Simulation summary

PdPtSe2S2 in P-1; PBEsol; CBM effective mass 0.55 m_0